Simulation summary

one Cr atom on a free-standing trigonal-prismatic (1H) NbS<sub>2</sub> monolayer missing one S atom from its upper face, relaxed adsorption geometry, approach from above; rev-vdW-DF2; Bader charge of Cr 0.90 e; atomic moment of chromium by Hirshfeld analysis 2.81 Bohr magnetons; net spin moment 3.76 Bohr magnetons; r<sub>min</sub>(Cr–S) 2.19 Å; r<sub>min</sub>(Cr–Nb) 2.87 Å
one Cr atom on free-standing graphene with a divacancy whose 4 rim atoms are alternately substituted by N and O, relaxed adsorption geometry; r2SCAN+rVV10; Bader charge of Cr 1.40 e; r<sub>min</sub>(Cr–N) 1.93 Å; r<sub>min</sub>(Cr–O) 1.94 Å
one Cr atom on a free-standing octahedral (1T) TiS<sub>2</sub> monolayer missing one S atom from its upper face, landing site for approach from below; r2SCAN+rVV10; Bader charge of Cr 1.04 e; atomic moment of chromium by Hirshfeld analysis 3.89 Bohr magnetons; net spin moment 7.99 Bohr magnetons; r<sub>min</sub>(Cr–S) 2.28 Å; r<sub>min</sub>(Cr–Ti) 3.19 Å
IrAl (Pm-3m), Cr on Ir's site at the antiphase boundary on (110), with a shift of 1/2[1-11], after sliding sideways from the ideal structure; r²SCAN; Bader charge on Cr at the site closest to the fault plane 0.38 e; nearest-neighbour distance of Cr at the site closest to the fault plane 2.645 Å; chromium Bader net charge away from the fault (bulk-like site) 0.32 e; shortest bond length of Cr in the bulk-like region away from the fault 2.626 Å; relaxation volume Ω<sub>rel</sub> in the bulk-like region distant from the fault 1.1 Å3
single Cr atom on defective monolayer h-BN (free-standing, 4-atom vacancy: one N and its three first neighbours), relaxed adsorption geometry; r2SCAN+rVV10; Bader charge of Cr 1.53 e; atomic moment of chromium by Hirshfeld analysis 3.28 Bohr magnetons; net spin moment 0 Bohr magnetons; r<sub>min</sub>(Cr–N) 1.86 Å
single Cr atom on freestanding GaSe monolayer with one Se vacancy in the top Se layer, landing site for approach from below; r2SCAN+rVV10; Bader charge of Cr 0.78 e; atomic moment of chromium by Hirshfeld analysis 4.58 Bohr magnetons; net spin moment 4 Bohr magnetons; r<sub>min</sub>(Cr–Se) 2.58 Å